crystal; space group; method; formation energy from the elements [eV atom⁻¹]
cubic Hf3Ag; Pm-3n; PET-OMAD-S (machine-learned potential); 0.05